Within TASK, Si_C near the 4H-SiC(0001)/Al<sub>2</sub>O<sub>3</sub> interface (3.2 Å into the 4H-SiC from interface 2, the C face, (000-1), of 4H-SiC against Al2O3, at a site bonded to 4 Si) (remark: one site in one model; shallow levels aren't counted) is found to have a stable charge with the Fermi level at the VBM of 4H-SiC of 1 e and a stable charge with the Fermi level at the CBM of 4H-SiC of -2 e.
interstitial H near the interface of SiO2 on the polar faces of 4H-SiC (model 3) (3.1 Å into the amorphous SiO2 from interface 1, the Si face, (0001), of 4H-SiC against SiO2, bonded to 1 O at charge +1, bonded to 1 Si at charge -1) was studied in HISS (remark: one site in one model; shallow levels aren't counted; its depth differs with its charge), where its stable charge with the Fermi level at the VBM of 4H-SiC equals 1 e and its stable charge with the Fermi level at the CBM of 4H-SiC equals -1 e.